First-principles data

When Pca2₁ HfO₂ with 12.5% Ce on the cation sites (ε = -2% (biaxial), (111) film, Hf₂₈Ce₄O₆₄ SQS supercell, uniform P reversal along the tetragonal-mediated path) is calculated with LDA (remark: the same calculation in r2SCAN+rVV10 missed its lab check; the tetragonal structure is distorted; real films switch at far lower fields), the Ec (intrinsic, max. path slope, forward) is 13.9 MV/cm and the Ec,int from the path's maximum slope, backward direction is 11.8 MV/cm.

When the polar Pca2₁ phase of ZrO₂ with 6.25 cat.% La and compensating vacancies on 1.56% of O sites (film orientation (001), biaxial strain +1%, one Zr₃₀La₂O₆₃ SQS, switching path: uniform, via Pbcm, oxygen through the cation planes) is calculated with GGA-PBEsol (remark: the same calculation in r2SCAN+rVV10 missed its lab check; real films switch at far lower fields), the Ec (intrinsic, max. path slope, forward) is 14.5 MV/cm and the Ec,int from the path's maximum slope, backward direction is 14.3 MV/cm.

We ran LDA on Pca2₁ Hf₀.₅Zr₀.₅O₂ with 6.25% Sn on the cation sites (ε = +2% (biaxial), (111) film, Hf₁₅Zr₁₅Sn₂O₆₄ SQS supercell, uniform P reversal along the tetragonal-mediated path) (remark: the same calculation in r2SCAN+rVV10 missed its lab check; real films switch at far lower fields) and found that its Ec (intrinsic, max. path slope, forward) is 10.6 MV/cm and its Ec,int from the path's maximum slope, backward direction is 10.6 MV/cm.

We ran LDA on (In, La)-codoped w-AlN with In on 12.5% and La on 12.5% of cation sites (stress-free, single Al₃₆In₆La₆N₄₈ special quasirandom structure, collective polarization reversal through the hexagonal-BN-like intermediate) (remark: the same calculation in r2SCAN+rVV10 missed its lab check; real films switch at far lower fields) and found that its Ec (intrinsic, max. path slope, forward) is 29.0 MV/cm and its Ec,int from the path's maximum slope, backward direction is 28.2 MV/cm.

When (Zn, Hf)-codoped w-Al₀.₇₅Sc₀.₂₅N with Zn on 8.33% and Hf on 8.33% of cation sites (stress-free, single Al₂₈Sc₁₂Hf₄Zn₄N₄₈ special quasirandom structure, collective polarization reversal through the hexagonal-BN-like intermediate) is calculated with r²SCAN+rVV10 (remark: this method missed its lab check; real films switch at far lower fields), the Ec (intrinsic, max. path slope, forward) is 11.4 MV/cm and the Ec,int from the path's maximum slope, backward direction is 10.8 MV/cm.

We ran r²SCAN+rVV10 on wurtzite GaN with Mg on 8.33% of the cation sites and Hf on 8.33% of the cation sites ((0001) film at +2% biaxial strain, one quasi-random Ga40Mg4Hf4N48 cell, uniform polarization reversal through the layered hexagonal structure) (remark: this method missed its lab check; real films switch at far lower fields) and found that its Ec (intrinsic, max. path slope, forward) is 28.3 MV/cm and its Ec,int from the path's maximum slope, backward direction is 28.0 MV/cm.

We ran LDA on wurtzite Al0.75Sc0.25N with Zn on 8.33% of the cation sites and Ti on 8.33% of the cation sites (stress-free, one quasi-random Al28Sc12Ti4Zn4N48 cell, uniform polarization reversal through the layered hexagonal structure) (remark: the same calculation in r2SCAN+rVV10 missed its lab check; real films switch at far lower fields) and found that its Ec (intrinsic, max. path slope, forward) is 7.6 MV/cm and its Ec,int from the path's maximum slope, backward direction is 6.9 MV/cm.

We ran r²SCAN on (Zn, Hf)-codoped w-AlN with Zn on 8.33% and Hf on 8.33% of cation sites ((0001) epitaxial film, biaxial strain of +2%, alloy modelled by one Al₄₀Zn₄Hf₄N₄₈ SQS, spatially uniform P reversal passing through hexagonal BN-like layers) (remark: the same calculation in r2SCAN+rVV10 missed its lab check; real films switch at far lower fields) and found that its Ec (intrinsic, max. path slope, forward) is 23.5 MV/cm and its Ec,int from the path's maximum slope, backward direction is 23.7 MV/cm.

We ran LDA on Sr,W-codoped polar orthorhombic ZrO₂ (Pca2₁) with 3.12% Sr and 3.12% W on the cation sites (stress-free boundary conditions, one quasirandom Zr₃₀SrWO₆₄ simulation cell, whole-cell polarization switching that swaps polar and spacer layers) (remark: the same calculation in r2SCAN+rVV10 missed its lab check; real films switch at far lower fields) and found that its Ec (intrinsic, max. path slope, forward) is 9.0 MV/cm and its Ec,int from the path's maximum slope, backward direction is 9.3 MV/cm.

When Mg,W-codoped polar orthorhombic Hf₀.₅Zr₀.₅O₂ (Pca2₁) with 3.12% Mg and 3.12% W on the cation sites (stress-free boundary conditions, one quasirandom Hf₁₅Zr₁₅MgWO₆₄ simulation cell, whole-cell polarization switching that swaps polar and spacer layers) is calculated with GGA-PBEsol (remark: the same calculation in r2SCAN+rVV10 missed its lab check; another path to the same state is lower; real films switch at far lower fields), the Ec (intrinsic, max. path slope, forward) is 12.6 MV/cm and the Ec,int from the path's maximum slope, backward direction is 13.0 MV/cm.

When w-Al₀.₇₅Sc₀.₂₅N with 4.17% P on the anion sublattice (stress-free, single Al₃₆Sc₁₂P₂N₄₆ special quasirandom structure, collective polarization reversal through the hexagonal-BN-like intermediate) is calculated with LDA (remark: the same calculation in r2SCAN+rVV10 missed its lab check; real films switch at far lower fields), the Ec (intrinsic, max. path slope, forward) is 17.9 MV/cm and the Ec,int from the path's maximum slope, backward direction is 15.6 MV/cm.

When polar orthorhombic (Pca21) ZrO2 with Ce on 12.5% of the cation sites ((111) film at 0% biaxial strain, one quasi-random Zr28Ce4O64 cell, uniform polarization reversal with the polar and spacer layers swapping roles) is calculated with r²SCAN+rVV10 (remark: this method missed its lab check; real films switch at far lower fields), the Ec (intrinsic, max. path slope, forward) is 7.0 MV/cm and the Ec,int from the path's maximum slope, backward direction is 6.1 MV/cm.

We ran r²SCAN on Na-doped wurtzite Zn₀.₆₇Mg₀.₃₃O with 8.33% cation substitution and compensating O vacancies on 4.17% of O sites (stress-free, single Zn₂₈Mg₁₆Na₄O₄₆ special quasirandom structure, collective polarization reversal through the hexagonal-BN-like intermediate) (remark: the same calculation in r2SCAN+rVV10 missed its lab check; real films switch at far lower fields) and found that its Ec (intrinsic, max. path slope, forward) is 11.8 MV/cm and its Ec,int from the path's maximum slope, backward direction is 11.7 MV/cm.

When polar orthorhombic (Pca21) Hf0.5Zr0.5O2 with Ba on 3.12% of the cation sites and compensating vacancies on 1.56% of the O sites ((111) film at +3% biaxial strain, one quasi-random Zr16Hf15BaO63 cell, uniform polarization reversal with oxygen crossing the cation planes, through Pbcm) is calculated with LDA (remark: the same calculation in r2SCAN+rVV10 missed its lab check; real films switch at far lower fields), the Ec (intrinsic, max. path slope, forward) is 17.8 MV/cm and the Ec,int from the path's maximum slope, backward direction is 16.4 MV/cm.

When the polar Pca2₁ phase of ZrO₂ with 6.25 cat.% Mg and compensating vacancies on 3.12% of O sites (film orientation (001), biaxial strain +2%, one Zr₃₀Mg₂O₆₂ SQS, switching path: uniform, via Pbcm, oxygen through the cation planes) is calculated with GGA-PBEsol (remark: the same calculation in r2SCAN+rVV10 missed its lab check; includes an atom's hop to another site; real films switch at far lower fields), the Ec (intrinsic, max. path slope, forward) is 15.4 MV/cm and the Ec,int from the path's maximum slope, backward direction is 15.8 MV/cm.

When the polar Pca2₁ phase of Hf₀.₅Zr₀.₅O₂ with 3.12 cat.% Sr and compensating vacancies on 1.56% of O sites ((001) film, -3% biaxial strain, Zr₁₆Hf₁₅SrO₆₃ SQS cell, homogeneous polarization switching with polar and spacer layers interchanged) is calculated with r²SCAN (remark: the same calculation in r2SCAN+rVV10 missed its lab check; real films switch at far lower fields), the Ec (intrinsic, max. path slope, forward) is 12.5 MV/cm and the Ec,int from the path's maximum slope, backward direction is 10.3 MV/cm.

We ran GGA-PBEsol on the polar Pca2₁ phase of ZrO₂ with 6.25 cat.% Nd and compensating vacancies on 1.56% of O sites (film orientation (001), biaxial strain -2%, one Zr₃₀Nd₂O₆₃ SQS, switching path: uniform, via Pbcm, oxygen through the cation planes) (remark: the same calculation in r2SCAN+rVV10 missed its lab check; real films switch at far lower fields) and found that its Ec (intrinsic, max. path slope, forward) is 15.3 MV/cm and its Ec,int from the path's maximum slope, backward direction is 13.9 MV/cm.

We ran LDA on (Na, Al)-codoped w-ZnO with Na on 8.33% and Al on 8.33% of cation sites (stress-free, single Zn₄₀Na₄Al₄O₄₈ special quasirandom structure, collective polarization reversal through the hexagonal-BN-like intermediate) (remark: the same calculation in r2SCAN+rVV10 missed its lab check; real films switch at far lower fields) and found that its Ec (intrinsic, max. path slope, forward) is 15.7 MV/cm and its Ec,int from the path's maximum slope, backward direction is 16.0 MV/cm.

We ran r²SCAN on (Mg, Si)-codoped w-GaN with Mg on 8.33% and Si on 8.33% of cation sites ((0001) epitaxial film, biaxial strain of -2%, alloy modelled by one Ga₄₀Mg₄Si₄N₄₈ SQS, spatially uniform P reversal passing through hexagonal BN-like layers) (remark: the same calculation in r2SCAN+rVV10 missed its lab check; real films switch at far lower fields) and found that its Ec (intrinsic, max. path slope, forward) is 49.8 MV/cm and its Ec,int from the path's maximum slope, backward direction is 51.3 MV/cm.

When polar o-ZrO₂ with 12.5% of the cations replaced by Al, placed by filling adjacent cation planes normal to its b axis in turn, and 3.12% of the O sites vacant for compensation (unclamped Zr₂₈Al₄O₆₂ supercell, homogeneous polarization inversion via centrosymmetric Pbcm, O shifting across the cation planes) is calculated with r²SCAN (remark: the same calculation in r2SCAN+rVV10 missed its lab check; the polar phase is strongly distorted; includes an atom's hop to another site; real films switch at far lower fields), the Ec (intrinsic, max. path slope, forward) is 17.3 MV/cm and the Ec,int from the path's maximum slope, backward direction is 18.8 MV/cm.

We ran LDA on V,N-codoped polar orthorhombic ZrO₂ (Pca2₁) with V on 3.12% of cation sites and N on 1.56% of anion sites (fully relaxed, one Zr₃₁VO₆₃N SQS, uniform shift-across (SA) switching path through Pbcm, O passing through the cation planes) (remark: the same calculation in r2SCAN+rVV10 missed its lab check; real films switch at far lower fields) and found that its Ec (intrinsic, max. path slope, forward) is 13.8 MV/cm and its Ec,int from the path's maximum slope, backward direction is 14.0 MV/cm.